{"compound": "Y₃PbC", "space_group": "Pm3̄m, #221", "method": "DFT (r2SCAN)", "interband ε2 at 0.5 eV": 1.1, "interband ε2 at 0.75 eV": 4.2, "interband ε2 at 1 eV": 15, "interband ε2 at 1.25 eV": 15, "interband ε2 at 1.5 eV": 21, "interband ε2 at 2 eV": 17}
{"compound": "Nb₃AuC₂", "space_group": "P6₃/mmc, #194", "method": "DFT (r2SCAN)", "interband ε2 at 0.5 eV": 100, "interband ε2 at 0.75 eV": 59, "interband ε2 at 1 eV": 34, "interband ε2 at 1.25 eV": 35, "interband ε2 at 1.5 eV": 36, "interband ε2 at 2 eV": 20}
{"compound": "Mg2Hf2Pt3", "space_group": "R-3m", "method": "DFT (r2SCAN)", "interband ε2 at 0.5 eV": 63, "interband ε2 at 0.75 eV": 33, "interband ε2 at 1 eV": 27, "interband ε2 at 1.25 eV": 25, "interband ε2 at 1.5 eV": 27, "interband ε2 at 2 eV": 22}
{"compound": "FeNiRh2", "space_group": "I4/mmm", "method": "DFT (r2SCAN)", "interband ε2 at 3 eV": 14, "interband ε2 at 5 eV": 5.3}
{"compound": "BaCaPd₂Al₄", "space_group": "Amm2, #38", "method": "DFT (r2SCAN)", "interband ε2 at 3 eV": 9.6, "interband ε2 at 5 eV": 4.6}
{"compound": "Mg₇In₂Ga₂", "space_group": "C2/m, #12", "method": "DFT (r2SCAN)", "interband ε2 at 3 eV": 7.2, "interband ε2 at 5 eV": 1.4}
{"compound": "Mg₂ZnAl", "space_group": "Amm2, #38", "method": "DFT (r2SCAN)", "interband ε2 at 0.5 eV": 43, "interband ε2 at 0.75 eV": 28, "interband ε2 at 1 eV": 32, "interband ε2 at 1.25 eV": 55, "interband ε2 at 1.5 eV": 47, "interband ε2 at 2 eV": 32}
{"compound": "Zr4Rh3Cu", "space_group": "Pmmm", "method": "DFT (r2SCAN)", "interband ε2 at 0.5 eV": 51, "interband ε2 at 0.75 eV": 51, "interband ε2 at 1 eV": 43, "interband ε2 at 1.25 eV": 31, "interband ε2 at 1.5 eV": 22, "interband ε2 at 2 eV": 11}
{"compound": "Zr₂NH₂", "space_group": "P3̄m1, #164", "method": "DFT (r2SCAN)", "interband ε2 at 0.5 eV": 43, "interband ε2 at 0.75 eV": 36, "interband ε2 at 1 eV": 26, "interband ε2 at 1.25 eV": 21, "interband ε2 at 1.5 eV": 17, "interband ε2 at 2 eV": 10}
{"compound": "HfMoSn", "space_group": "I4mm, #107", "method": "DFT (r2SCAN)", "interband ε2 at 3 eV": 21, "interband ε2 at 5 eV": 11}
{"compound": "Hf₃In", "space_group": "Pm3̄m, #221", "method": "DFT (r2SCAN)", "interband ε2 at 3 eV": 13, "interband ε2 at 5 eV": 7.7}
{"compound": "Zr₂CP", "space_group": "R3̄m, #166", "method": "DFT (r2SCAN)", "interband ε2 at 0.5 eV": 6.4, "interband ε2 at 0.75 eV": 8.7, "interband ε2 at 1 eV": 8.1, "interband ε2 at 1.25 eV": 7.0, "interband ε2 at 1.5 eV": 7.1, "interband ε2 at 2 eV": 15}